compound  symmetry  system  method  Seebeck coefficient with 10¹⁹ holes per cm³ at 900 K by AMSET [μV/K]  peak power factor with holes at 900 K by AMSET [μW/(cm K²)]  peak power factor with holes at 900 K by AMSET along the best axis [μW/(cm K²)]  ratio of the best axis's peak power factor with holes at 900 K by AMSET to the worst axis's at that doping  peak figure of merit with holes at 900 K for an assumed lattice
Mg₂HgTe₃  No. 144  temperature: 900, bands: hse06, carriers: holes, doping: 19  AMSET without the carriers' screening of phonons (r²SCAN's bands fitted to HSE06's, with spin-orbit coupling)  462  7.9  9.0  1.2  0.55